Relaxed structures from a DFT study of one Nb atom on free-standing monolayer 1H-MoTe2 with one Te vacancy in the upper face

They can include metastable forms and reference structures, such as a clean host or a free molecule. Learned potentials proposed many of the starting structures, and made any amorphous part.

A slab (Mo21NbTe41, net moment 3 μB), relaxed in r2SCAN+rVV10:
63
Lattice="15.928 3.0653 0 -10.6187 12.2614 0 0 0 18" pbc="T T F"
Te 5.272 15.282 6.3
Te 7.074 12.203 6.428
Te 5.302 3.044 6.538
Te 8.854 3.045 6.527
Te 12.389 3.047 6.473
Te -1.746 3.062 6.542
Te -3.548 6.089 6.519
Te 7.071 6.097 6.549
Te 10.623 6.111 6.537
Te -5.307 9.148 6.491
Te 5.306 9.148 6.528
Te -1.78 9.169 6.511
Te 1.777 9.166 6.523
Te 8.842 9.156 6.521
Te -7.115 12.242 6.475
Te -3.567 12.249 6.516
Te -0.012 12.223 6.499
Te 3.567 12.236 6.474
Te 1.752 2.982 6.606
Te 0.004 6.093 6.596
Te 3.534 6.088 6.556
Mo 1.622 0.768 8.237
Mo 14.249 4.007 8.196
Mo -7.108 10.177 8.247
Mo 5.401 13.358 8.171
Mo 7.087 4.044 8.338
Mo 10.641 4.063 8.314
Mo -5.314 7.114 8.313
Mo -1.824 7.143 8.322
Mo 5.299 7.117 8.348
Mo 8.843 7.127 8.332
Mo 12.389 7.132 8.335
Mo -3.561 10.197 8.296
Mo -0.004 10.188 8.311
Mo 3.554 10.209 8.3
Mo 7.072 10.213 8.297
Mo -5.358 13.256 8.311
Mo -1.776 13.253 8.307
Mo 1.777 13.254 8.263
Mo -0.01 4.051 8.402
Mo 3.568 4.052 8.357
Mo 1.794 7.155 8.357
Te 1.787 2.814 10.017
Te 3.64 12.354 10.017
Te -1.819 2.868 10.15
Te 5.331 3.008 10.14
Te 8.884 3.025 10.116
Te 12.49 3.01 10.05
Te -3.561 6.101 10.132
Te 7.083 6.096 10.132
Te 10.611 6.094 10.123
Te -0.02 6.249 10.146
Te -5.347 9.179 10.075
Te -1.801 9.208 10.105
Te 1.796 9.24 10.122
Te 5.312 9.2 10.109
Te 8.827 9.194 10.109
Te -7.18 12.155 10.083
Te -3.57 12.236 10.094
Te 0.021 12.246 10.087
Te 7.038 12.324 10.068
Te 3.534 6.091 10.158
Nb 0.099 4.05 11.7

A slab (Mo21NbTe41, net moment 3 μB), relaxed in r2SCAN+rVV10:
63
Lattice="15.928 3.0653 0 -10.6187 12.2614 0 0 0 18" pbc="T T F"
Nb 5.322 13.326 6.348
Te 1.779 3.123 7.944
Te 12.34 3.088 7.948
Te 3.378 12.169 7.857
Te 7.204 12.157 7.907
Te -0.019 0.092 8.027
Te -1.816 3.101 7.96
Te 8.819 3.072 8.04
Te -3.556 6.133 8.035
Te 3.528 6.132 8.036
Te -5.276 9.188 8.03
Te -1.78 9.191 8.027
Te 1.733 9.158 8.016
Te 5.294 9.169 8.024
Te 8.86 9.152 8.031
Te -7.067 12.274 7.95
Te -3.554 12.26 8.022
Te -0.061 12.261 8.03
Te 5.294 3.072 8.062
Te -0.024 6.124 8.054
Te 7.069 6.125 8.05
Te 10.606 6.128 8.065
Mo 5.269 13.194 9.585
Mo 1.782 1.098 9.692
Mo 14.107 4.115 9.711
Mo -0.02 4.02 9.795
Mo -3.522 4.092 9.831
Mo 3.481 4.091 9.828
Mo 7.072 4.096 9.849
Mo 10.621 4.056 9.823
Mo -5.326 7.141 9.831
Mo 1.766 7.15 9.835
Mo 5.292 7.14 9.837
Mo -1.802 7.16 9.837
Mo -7.096 10.244 9.762
Mo -3.53 10.23 9.83
Mo -0.008 10.204 9.819
Mo 3.51 10.219 9.787
Mo 7.073 10.199 9.8
Mo -5.335 13.252 9.811
Mo -1.815 13.293 9.832
Mo 1.768 13.327 9.759
Mo 8.83 7.15 9.853
Te 3.576 12.346 11.516
Te 6.996 12.341 11.504
Te -1.743 2.985 11.606
Te 1.706 2.996 11.612
Te 5.27 3.046 11.607
Te 8.848 3.064 11.639
Te 12.465 3.058 11.589
Te -3.555 6.125 11.637
Te -0.019 6.088 11.595
Te 3.517 6.119 11.638
Te 10.628 6.113 11.619
Te -5.348 9.219 11.592
Te -1.774 9.202 11.633
Te 1.77 9.209 11.618
Te 5.284 9.22 11.597
Te 8.822 9.21 11.634
Te -7.188 12.271 11.564
Te -3.573 12.264 11.634
Te 0.013 12.284 11.58
Te 7.058 6.132 11.652

A slab (Mo21NbTe41, net moment 3 μB), relaxed in r2SCAN+rVV10:
63
Lattice="15.928 3.0653 0 -10.6187 12.2614 0 0 0 18" pbc="T T F"
Nb 5.297 13.331 6.35
Te -1.785 3.122 7.944
Te 3.412 12.158 7.907
Te 7.236 12.168 7.863
Te -7.039 12.282 7.949
Te 0.011 0.092 8.033
Te 1.811 3.101 7.961
Te 8.844 3.065 8.035
Te 12.366 3.075 7.953
Te -3.525 6.138 8.033
Te 3.557 6.128 8.04
Te 7.1 6.119 8.05
Te -5.253 9.196 8.035
Te -1.751 9.19 8.032
Te 1.759 9.154 8.023
Te 5.324 9.168 8.028
Te 8.887 9.156 8.025
Te -3.53 12.261 8.031
Te -0.039 12.252 8.032
Te 5.323 3.067 8.068
Te 0.011 6.122 8.058
Te 10.638 6.129 8.06
Mo 5.344 13.194 9.588
Mo 1.816 1.049 9.713
Mo 14.136 4.163 9.694
Mo 0.013 4.018 9.797
Mo -3.484 4.094 9.828
Mo 3.518 4.089 9.832
Mo 10.638 4.056 9.816
Mo -5.301 7.14 9.826
Mo 1.796 7.148 9.841
Mo 5.326 7.136 9.838
Mo -1.773 7.158 9.839
Mo 8.859 7.153 9.847
Mo -3.502 10.228 9.835
Mo 0.018 10.202 9.828
Mo 3.539 10.197 9.799
Mo 7.107 10.219 9.793
Mo -7.081 10.261 9.764
Mo -5.317 13.249 9.822
Mo -1.785 13.292 9.837
Mo 1.781 13.306 9.764
Mo 7.104 4.088 9.851
Te 3.616 12.337 11.506
Te 7.036 12.346 11.519
Te -1.712 2.996 11.614
Te 1.741 2.984 11.607
Te 5.302 3.046 11.615
Te 8.879 3.063 11.643
Te 12.491 3.072 11.565
Te -3.53 6.126 11.634
Te 0.011 6.085 11.598
Te 3.551 6.117 11.643
Te 7.094 6.129 11.649
Te 10.658 6.114 11.61
Te -5.326 9.22 11.586
Te -1.748 9.197 11.64
Te 1.795 9.202 11.63
Te 5.327 9.217 11.597
Te 8.848 9.214 11.627
Te -7.161 12.254 11.593
Te -3.546 12.262 11.639
Te 0.036 12.279 11.593

A slab (Mo21NbTe41, net moment 1 μB), relaxed in r2SCAN+rVV10:
63
Lattice="15.928 3.0653 0 -10.6187 12.2614 0 0 0 18" pbc="T T F"
Nb 1.739 0.954 6.349
Te -1.806 3.059 7.948
Te 1.775 3.214 7.864
Te -6.923 12.171 7.909
Te 3.501 12.185 7.944
Te 5.33 3.061 8.028
Te 8.845 3.05 8.042
Te 12.341 3.051 7.963
Te -3.542 6.108 8.031
Te -0.026 6.147 8.034
Te 3.558 6.15 8.026
Te -5.281 9.135 8.032
Te -1.772 9.184 8.033
Te 1.758 9.172 8.034
Te 8.853 9.161 8.037
Te -3.495 12.242 8.024
Te 7.082 12.206 7.955
Te 5.226 15.257 8.028
Te 7.081 6.122 8.051
Te 10.612 6.11 8.067
Te 5.304 9.18 8.061
Te 0.004 12.243 8.059
Mo 1.83 1.062 9.588
Mo 14.118 4.084 9.711
Mo 5.253 13.196 9.695
Mo -0.035 4.031 9.763
Mo 10.632 4.037 9.833
Mo -3.505 4.065 9.822
Mo 3.528 4.077 9.794
Mo 7.087 4.078 9.839
Mo -5.307 7.104 9.837
Mo -1.796 7.148 9.834
Mo 1.778 7.133 9.827
Mo 5.307 7.129 9.848
Mo -7.104 10.184 9.764
Mo -3.534 10.209 9.828
Mo -0.001 10.181 9.839
Mo 3.508 10.228 9.829
Mo 7.097 10.218 9.817
Mo -5.288 13.263 9.8
Mo -1.776 13.276 9.842
Mo 1.827 13.295 9.797
Mo 8.838 7.142 9.852
Te 1.719 2.952 11.518
Te -7.18 12.258 11.505
Te -1.721 2.967 11.593
Te 5.285 3.038 11.599
Te 8.859 3.049 11.643
Te 12.48 3.049 11.604
Te -3.535 6.093 11.638
Te -0.01 6.071 11.586
Te 3.526 6.088 11.627
Te 10.642 6.103 11.616
Te -5.342 9.187 11.593
Te -1.78 9.182 11.639
Te 1.771 9.174 11.634
Te 5.306 9.206 11.611
Te 8.837 9.192 11.643
Te -3.555 12.249 11.631
Te 0.038 12.262 11.598
Te 3.572 12.311 11.616
Te 7.021 12.317 11.565
Te 7.076 6.112 11.651

A slab (Mo21NbTe41, net moment 1 μB), relaxed in r2SCAN+rVV10:
63
Lattice="15.928 3.0653 0 -10.6187 12.2614 0 0 0 18" pbc="T T F"
Nb -0.351 2.004 6.157
Te 1.793 3.098 8.097
Te 3.515 12.223 8.134
Te -10.552 12.264 8.055
Te 5.334 3.079 8.235
Te 8.871 3.076 8.249
Te 12.418 3.079 8.189
Te -3.55 6.137 8.218
Te 0.005 6.136 8.215
Te 3.554 6.139 8.24
Te 7.08 6.138 8.25
Te 10.596 6.131 8.234
Te -5.31 9.195 8.213
Te -1.773 9.188 8.23
Te 1.77 9.189 8.219
Te 5.309 9.19 8.23
Te 8.845 9.195 8.239
Te 7.056 12.25 8.188
Te -7.041 12.272 8.156
Te -3.528 12.264 8.22
Te -0.009 12.254 8.212
Te -1.769 3.013 8.301
Mo 1.741 1.06 9.862
Mo 14.289 3.923 9.949
Mo 5.198 13.367 9.862
Mo 5.311 1.024 10.003
Mo 0.05 4.072 9.988
Mo 3.532 4.076 10.02
Mo 7.097 4.098 10.042
Mo 10.675 4.093 10.025
Mo -1.772 7.13 10.018
Mo -5.305 7.157 10.022
Mo 1.771 7.154 10.022
Mo 5.309 7.16 10.042
Mo 8.851 7.156 10.044
Mo 12.361 7.158 10.011
Mo -7.101 10.239 9.971
Mo -3.547 10.222 10.016
Mo 0.008 10.213 10.015
Mo 3.537 10.242 10.002
Mo 7.064 10.231 10.012
Mo -1.761 13.278 10.024
Mo 1.798 13.29 9.967
Te -1.709 2.947 11.737
Te -7.184 12.287 11.739
Te 6.969 12.385 11.715
Te 1.74 2.978 11.785
Te 12.519 3.035 11.797
Te 5.306 3.057 11.814
Te 8.892 3.064 11.819
Te -3.537 6.118 11.822
Te 0.005 6.1 11.805
Te 3.53 6.113 11.822
Te 7.08 6.138 11.843
Te 10.638 6.128 11.833
Te -5.348 9.22 11.796
Te -1.772 9.189 11.805
Te 1.782 9.21 11.812
Te 5.3 9.227 11.818
Te 8.836 9.229 11.823
Te -3.551 12.264 11.814
Te 0.035 12.271 11.793
Te 3.578 12.355 11.775

A slab (Mo21NbTe41, net moment 3 μB), relaxed in r2SCAN+rVV10:
63
Lattice="15.928 3.0653 0 -10.6187 12.2614 0 0 0 18" pbc="T T F"
Te 5.31 15.276 6.993
Te 12.329 3.032 7.243
Te -7.031 12.212 7.245
Te -1.707 3.071 7.336
Te 1.713 3.074 7.329
Te 5.283 3.071 7.332
Te 10.628 6.136 7.334
Te 0.011 6.245 7.276
Te -5.27 9.156 7.312
Te 7.114 12.234 7.276
Te -3.553 12.266 7.342
Te -0.043 12.252 7.31
Te 3.503 12.257 7.282
Te 8.828 3.078 7.357
Te -3.508 6.109 7.364
Te 3.524 6.127 7.385
Te 7.067 6.133 7.374
Te -1.77 9.21 7.354
Te 1.785 9.229 7.365
Te 5.307 9.196 7.352
Te 8.853 9.184 7.372
Mo 1.64 0.838 8.973
Mo 14.282 3.895 8.977
Mo 5.316 13.439 8.981
Mo 5.263 1.03 9.11
Mo 3.52 4.038 9.135
Mo 10.652 4.097 9.112
Mo 0.007 4.292 9.112
Mo -5.286 7.146 9.145
Mo 12.402 7.103 9.131
Mo -7.051 10.203 9.071
Mo -3.558 10.22 9.135
Mo 7.058 10.238 9.134
Mo -0.002 10.251 9.144
Mo 3.574 10.266 9.137
Mo -1.777 13.281 9.134
Mo 1.731 13.296 9.074
Mo 7.047 4.078 9.154
Mo 8.862 7.134 9.159
Mo -1.737 7.166 9.15
Mo 1.746 7.185 9.158
Mo 5.299 7.168 9.167
Nb 0 0.004 10.738
Te -1.649 2.925 10.825
Te 1.647 2.92 10.832
Te 5.271 3.041 10.946
Te 12.486 3.049 10.865
Te 8.868 3.073 10.917
Te -3.507 6.091 10.927
Te 3.508 6.098 10.931
Te 10.648 6.11 10.945
Te -5.321 9.193 10.922
Te -1.777 9.22 10.935
Te 8.844 9.212 10.929
Te 1.792 9.255 10.936
Te -7.191 12.228 10.857
Te -3.579 12.275 10.916
Te 0.002 12.289 10.927
Te 3.585 12.415 10.865
Te 7.035 12.383 10.862
Te 7.072 6.125 10.951
Te 0.005 6.203 11.007
Te 5.309 9.224 10.954

A slab (Mo21NbTe41, net moment 3 μB), relaxed in r2SCAN+rVV10:
63
Lattice="15.928 3.0653 0 -10.6187 12.2614 0 0 0 18" pbc="T T F"
Te 1.782 3.239 7.093
Te 3.393 12.175 7.089
Te -1.762 3.042 7.249
Te 12.41 3.063 7.249
Te 3.554 6.203 7.235
Te 1.695 9.174 7.233
Te -7.016 12.235 7.17
Te 7.14 12.215 7.167
Te 5.311 3.083 7.316
Te 8.861 3.069 7.292
Te -3.561 6.116 7.301
Te -0.041 6.148 7.311
Te 7.099 6.137 7.287
Te 10.641 6.112 7.349
Te -5.313 9.183 7.323
Te -1.821 9.199 7.282
Te 5.295 9.22 7.305
Te 8.844 9.18 7.307
Te -3.556 12.274 7.296
Te -0.039 12.263 7.322
Te -10.53 12.207 7.425
Mo 1.995 1.275 8.901
Mo 5.207 12.954 8.898
Mo 0.019 4.039 9.039
Mo 3.497 4.183 9.03
Mo 3.427 10.222 9.03
Mo 1.822 13.287 9.043
Mo 10.652 4.024 9.099
Mo -3.478 4.081 9.102
Mo 7.113 4.108 9.091
Mo 14.157 4.084 9.067
Mo -5.325 7.13 9.111
Mo -1.827 7.175 9.096
Mo 1.782 7.179 9.059
Mo 5.312 7.151 9.072
Mo 8.835 7.154 9.112
Mo -7.121 10.238 9.066
Mo -3.557 10.241 9.104
Mo -0.033 10.174 9.077
Mo 7.087 10.273 9.077
Mo -5.356 13.254 9.076
Mo -1.816 13.308 9.102
Nb -10.18 12.005 10.226
Te 5.274 3.097 10.819
Te -0.007 6.116 10.822
Te 5.264 9.229 10.817
Te 0.006 12.264 10.829
Te -1.684 2.995 10.895
Te 12.487 3.023 10.896
Te 1.78 3.108 10.859
Te 8.858 3.069 10.91
Te -3.544 6.113 10.911
Te 7.068 6.139 10.899
Te 10.65 6.105 10.868
Te 3.535 6.167 10.875
Te -5.349 9.207 10.876
Te -1.799 9.204 10.904
Te 1.734 9.187 10.881
Te 8.817 9.205 10.901
Te 3.511 12.238 10.862
Te -7.189 12.28 10.881
Te -3.582 12.283 10.901
Te 7.014 12.342 10.881

A slab (Mo21NbTe41, net moment 3 μB), relaxed in r2SCAN+rVV10:
63
Lattice="15.928 3.0653 0 -10.6187 12.2614 0 0 0 18" pbc="T T F"
Te 12.16 2.952 7.001
Te 5.178 15.236 6.954
Te 3.468 12.192 7.117
Te -1.733 3.024 7.239
Te 1.813 3.193 7.155
Te 0.031 6.267 7.166
Te -5.178 9.087 7.216
Te -6.895 12.203 7.194
Te -0.058 12.184 7.202
Te 5.32 3.034 7.254
Te 8.784 3.057 7.255
Te -3.489 6.087 7.29
Te 10.617 6.133 7.254
Te 3.577 6.173 7.301
Te 7.08 6.158 7.313
Te -1.736 9.158 7.28
Te 1.823 9.201 7.276
Te 8.86 9.231 7.335
Te 5.368 9.256 7.298
Te -3.511 12.196 7.282
Te 7.093 12.398 7.416
Mo 0.24 1.768 8.824
Mo 13.872 3.748 8.809
Mo 4.956 13.394 8.943
Mo 10.621 4.051 9.002
Mo 0.113 4.369 9.005
Mo 12.415 7.092 9.041
Mo 1.717 13.249 8.952
Mo -1.749 13.251 9.037
Mo 3.622 4.082 9.054
Mo 7.055 4.078 9.074
Mo -5.23 7.127 9.103
Mo -1.705 7.115 9.082
Mo 8.885 7.148 9.091
Mo 1.758 7.175 9.074
Mo 5.321 7.22 9.102
Mo -6.739 10.15 9.091
Mo -3.498 10.14 9.088
Mo 0.033 10.202 9.056
Mo 3.577 10.279 9.063
Mo 7.086 10.28 9.117
Nb -8.755 11.925 9.128
Mo -5.224 13.284 9.085
Te -1.616 2.825 10.655
Te 1.815 2.869 10.715
Te 12.369 2.968 10.83
Te 8.862 3.053 10.824
Te 10.669 6.072 10.843
Te 0.011 12.247 10.826
Te 6.982 12.539 10.752
Te 5.327 3.052 10.891
Te -3.461 6.03 10.87
Te 3.546 6.125 10.857
Te 7.092 6.14 10.871
Te -1.704 9.165 10.873
Te 1.819 9.226 10.858
Te 8.872 9.219 10.885
Te 5.326 9.27 10.904
Te -3.462 12.224 10.859
Te 3.462 12.355 10.869
Te 0.047 6.177 10.955
Te -5.168 9.091 10.976
Te -6.834 12.181 11.046

A slab (Mo21NbTe41, net moment 3 μB), relaxed in r2SCAN+rVV10:
63
Lattice="15.928 3.0653 0 -10.6187 12.2614 0 0 0 18" pbc="T T F"
Te 0.047 6.176 7.044
Te -5.167 9.091 7.024
Te -6.836 12.181 6.954
Te 5.327 3.051 7.108
Te -3.461 6.03 7.131
Te 3.547 6.124 7.139
Te 7.092 6.14 7.129
Te -1.704 9.165 7.126
Te 1.82 9.227 7.141
Te 8.872 9.219 7.114
Te 5.327 9.271 7.095
Te -3.463 12.223 7.143
Te 3.463 12.357 7.129
Te 12.367 2.969 7.172
Te 8.861 3.053 7.175
Te 10.667 6.072 7.157
Te 0.012 12.248 7.175
Te 6.985 12.538 7.248
Te -1.618 2.823 7.344
Te 1.814 2.865 7.285
Mo 3.622 4.082 8.943
Mo 7.054 4.077 8.925
Mo -5.231 7.128 8.897
Mo -1.704 7.116 8.917
Mo 8.885 7.149 8.909
Mo 1.759 7.174 8.924
Mo 5.32 7.22 8.896
Mo -3.496 10.138 8.912
Mo -6.737 10.151 8.909
Mo 0.032 10.202 8.943
Mo 3.579 10.281 8.935
Mo 7.087 10.28 8.883
Nb -8.752 11.924 8.875
Mo -5.227 13.283 8.915
Mo 10.618 4.052 9
Mo 0.111 4.368 8.993
Mo 12.414 7.09 8.959
Mo 1.719 13.249 9.048
Mo -1.748 13.253 8.964
Mo 4.958 13.396 9.055
Mo 0.237 1.766 9.175
Mo 13.868 3.75 9.194
Te 7.095 12.399 10.584
Te 5.319 3.034 10.744
Te 8.782 3.057 10.747
Te -3.489 6.087 10.709
Te 10.616 6.133 10.747
Te 3.577 6.172 10.697
Te 7.078 6.158 10.685
Te -1.734 9.157 10.721
Te 1.824 9.201 10.72
Te 8.86 9.231 10.666
Te 5.367 9.256 10.701
Te -3.511 12.196 10.716
Te -1.733 3.025 10.762
Te 1.812 3.191 10.841
Te 0.033 6.266 10.831
Te -5.176 9.087 10.785
Te -6.895 12.203 10.809
Te -0.057 12.184 10.797
Te 3.47 12.193 10.881
Te 12.156 2.952 11.001
Te 5.177 15.236 11.046

A slab (Mo21NbTe41, net moment 3 μB), relaxed in r2SCAN+rVV10:
63
Lattice="15.928 3.0653 0 -10.6187 12.2614 0 0 0 18" pbc="T T F"
Te 1.819 3.242 7.016
Te 7.19 12.078 7.029
Te 8.761 2.969 7.135
Te -3.484 6.199 7.111
Te -7.18 12.218 7.104
Te 5.288 3.077 7.199
Te 7.177 6.092 7.212
Te 0.039 6.236 7.201
Te 3.6 6.198 7.203
Te 8.928 9.078 7.229
Te -5.301 9.153 7.17
Te -1.764 9.226 7.181
Te 5.352 9.193 7.229
Te 1.817 9.277 7.193
Te -0.093 12.216 7.154
Te -3.615 12.251 7.182
Te 3.586 12.402 7.234
Te 12.348 2.885 7.26
Te -1.579 3.09 7.273
Te 10.865 5.973 7.351
Nb -9.831 11.577 7.474
Mo 1.893 1.424 8.923
Mo -7.144 10.085 8.936
Mo 5.211 1.004 8.961
Mo 10.437 3.781 9.045
Mo 7.091 4.04 8.995
Mo 3.538 4.135 8.984
Mo 0.226 4.208 8.995
Mo -3.337 4.349 9.019
Mo 8.968 7.043 9.015
Mo -5.245 7.117 8.985
Mo 5.407 7.145 9.002
Mo -1.79 7.208 8.987
Mo 1.812 7.248 8.982
Mo -3.57 10.218 8.967
Mo -0.01 10.235 8.995
Mo 7.161 10.196 9.02
Mo 3.585 10.255 9.01
Mo -1.849 13.237 9.001
Mo 12.914 4.768 9.105
Mo 5.538 12.824 9.115
Mo 1.59 13.095 9.051
Te 15.549 3.275 9.741
Te 10.849 5.996 10.735
Te -5.322 9.188 10.749
Te -7.249 12.229 10.7
Te 5.265 3.039 10.758
Te 7.161 6.08 10.801
Te 0.048 6.245 10.778
Te 3.587 6.185 10.771
Te 8.941 9.098 10.781
Te -1.789 9.228 10.781
Te 1.803 9.248 10.793
Te 5.357 9.191 10.788
Te -3.669 12.239 10.772
Te 12.242 2.846 10.907
Te 8.707 2.951 10.893
Te -1.599 3.245 10.851
Te 1.829 3.198 10.917
Te -3.496 6.245 10.882
Te -0.143 12.18 10.876
Te 3.508 12.252 10.869
Te 7.256 12.136 10.984

A slab (Mo21NbTe41, net moment 3 μB), relaxed in r2SCAN+rVV10:
63
Lattice="15.928 3.0653 0 -10.6187 12.2614 0 0 0 18" pbc="T T F"
Te -1.686 2.997 7.102
Te 12.485 3.024 7.103
Te 1.779 3.108 7.14
Te 8.857 3.072 7.088
Te -3.546 6.116 7.088
Te 7.068 6.141 7.1
Te 10.649 6.107 7.13
Te 3.533 6.169 7.124
Te -5.35 9.211 7.124
Te -1.8 9.206 7.096
Te 1.733 9.189 7.119
Te 8.816 9.208 7.098
Te 3.509 12.24 7.136
Te -7.187 12.282 7.116
Te -3.582 12.285 7.098
Te 7.012 12.347 7.119
Te 5.273 3.099 7.181
Te -0.009 6.118 7.176
Te 5.263 9.232 7.182
Te 0.005 12.267 7.171
Nb -10.177 12.004 7.771
Mo 10.651 4.026 8.9
Mo -3.478 4.084 8.896
Mo 7.112 4.11 8.909
Mo 14.157 4.086 8.932
Mo -5.326 7.133 8.889
Mo -1.829 7.178 8.904
Mo 1.78 7.18 8.94
Mo 5.311 7.153 8.927
Mo 8.835 7.157 8.887
Mo -7.12 10.244 8.934
Mo -3.557 10.244 8.896
Mo -0.035 10.177 8.923
Mo 7.085 10.276 8.923
Mo -5.356 13.256 8.923
Mo -1.818 13.31 8.898
Mo 0.018 4.039 8.959
Mo 3.496 4.184 8.968
Mo 3.427 10.224 8.969
Mo 1.82 13.289 8.957
Mo 1.998 1.275 9.097
Mo 5.203 12.954 9.102
Te 10.641 6.115 10.649
Te -10.53 12.209 10.573
Te -1.763 3.044 10.749
Te 5.31 3.085 10.683
Te 8.861 3.072 10.707
Te 12.41 3.065 10.75
Te -3.562 6.118 10.698
Te -0.043 6.149 10.688
Te 7.098 6.14 10.712
Te -5.314 9.186 10.677
Te -1.822 9.201 10.717
Te 5.294 9.222 10.695
Te 8.842 9.183 10.692
Te -3.556 12.276 10.704
Te -0.041 12.266 10.678
Te 3.553 6.204 10.763
Te 1.694 9.175 10.766
Te -7.015 12.238 10.832
Te 7.138 12.219 10.832
Te 1.781 3.239 10.905
Te 3.391 12.175 10.912

A slab (Mo21NbTe41, net moment 3 μB), relaxed in r2SCAN+rVV10:
63
Lattice="15.928 3.0653 0 -10.6187 12.2614 0 0 0 18" pbc="T T F"
Nb 14.212 4.021 6.349
Te 12.254 2.977 7.906
Te 1.832 3.067 7.946
Te -1.75 3.221 7.856
Te 7.143 12.193 7.943
Te 8.823 3.047 8.03
Te 3.579 6.124 8.038
Te 7.098 6.111 8.05
Te 10.622 6.125 8.024
Te -3.536 6.152 8.016
Te 0.048 6.153 8.031
Te -1.752 9.177 8.026
Te 1.793 9.178 8.021
Te 8.875 9.173 8.035
Te -10.511 12.201 8.032
Te -3.512 12.243 8.035
Te -0.005 12.205 8.03
Te 3.563 12.213 7.95
Te -7.008 12.252 7.959
Te 5.331 3.047 8.065
Te -5.286 9.189 8.054
Te 5.342 9.175 8.062
Mo 14.118 4.138 9.585
Mo 1.84 1.024 9.711
Mo 5.387 13.201 9.692
Mo 0.057 4.036 9.759
Mo -3.504 4.082 9.787
Mo 3.529 4.073 9.823
Mo 10.623 4.069 9.8
Mo -5.292 7.126 9.834
Mo -1.76 7.137 9.818
Mo 5.339 7.123 9.849
Mo 8.866 7.143 9.837
Mo 1.819 7.156 9.831
Mo -7.11 10.238 9.796
Mo -3.499 10.211 9.836
Mo 0.023 10.172 9.83
Mo 3.544 10.224 9.811
Mo 7.132 10.235 9.828
Mo -5.298 13.235 9.831
Mo -1.754 13.273 9.831
Mo 1.819 13.252 9.762
Mo 7.105 4.074 9.852
Te -1.697 2.962 11.516
Te 12.517 3.066 11.503
Te 1.744 2.975 11.59
Te 5.307 3.037 11.618
Te 8.893 3.05 11.634
Te -3.511 6.094 11.617
Te 0.031 6.078 11.578
Te 3.557 6.103 11.639
Te 10.671 6.108 11.596
Te -5.319 9.203 11.594
Te -1.745 9.166 11.634
Te 1.806 9.193 11.634
Te 5.331 9.208 11.606
Te 8.869 9.19 11.639
Te -7.144 12.248 11.606
Te -3.519 12.247 11.635
Te 0.057 12.252 11.591
Te 3.62 12.319 11.564
Te 7.069 12.318 11.613
Te 7.11 6.117 11.651

A slab (Mo21NbTe41, net moment 3 μB), relaxed in r2SCAN+rVV10:
63
Lattice="15.928 3.0653 0 -10.6187 12.2614 0 0 0 18" pbc="T T F"
Te 12.192 2.987 7.025
Te -6.818 12.168 6.979
Te 0.04 6.248 7.079
Te 9.013 9.138 7.114
Te 1.707 9.169 7.106
Te -1.746 2.981 7.188
Te 1.79 3.043 7.198
Te 5.327 3.066 7.212
Te 8.784 3.068 7.214
Te -3.441 6.06 7.197
Te 10.62 6.096 7.214
Te 3.575 6.181 7.226
Te 7.064 6.21 7.212
Te -5.176 9.11 7.194
Te -1.76 9.164 7.185
Te -3.487 12.235 7.185
Te -0.073 12.195 7.197
Te 3.358 12.313 7.213
Te 7.333 12.304 7.21
Te 5.355 9.441 7.305
Nb 2.36 0.859 9
Mo 0.004 1.963 8.998
Mo 13.629 3.937 8.998
Mo 3.586 4.104 9
Mo 7.048 4.141 9
Mo 10.578 4.053 8.999
Mo 0.022 4.447 8.998
Mo -5.198 7.054 9
Mo -1.7 7.132 8.999
Mo 12.407 7.105 8.999
Mo 1.758 7.195 8.999
Mo 8.878 7.173 8.999
Mo 5.319 7.272 9
Mo -0.002 10.132 9
Mo -3.475 10.189 9
Mo 3.243 10.208 9
Mo 7.472 10.205 9.001
Mo -6.796 10.295 9.001
Mo 5.352 11.821 9.002
Mo -5.23 13.258 9
Mo -1.791 13.252 9
Mo 1.55 13.374 9
Te 5.333 14.647 9.002
Te 5.355 9.44 10.696
Te -1.745 2.98 10.808
Te 1.789 3.042 10.8
Te 5.327 3.066 10.788
Te 8.785 3.069 10.785
Te -3.441 6.059 10.802
Te 10.621 6.096 10.784
Te 3.574 6.181 10.773
Te 7.064 6.209 10.787
Te -5.175 9.11 10.807
Te -1.76 9.163 10.814
Te -3.487 12.235 10.814
Te -0.073 12.195 10.803
Te 3.356 12.312 10.789
Te 7.334 12.303 10.793
Te 0.04 6.247 10.919
Te 9.014 9.137 10.886
Te 1.706 9.168 10.894
Te 12.193 2.988 10.972
Te -6.818 12.168 11.021
